compound  theory  volume [Å³ per atom]
lithium niobate-type ZnGeO3  PBEsol  10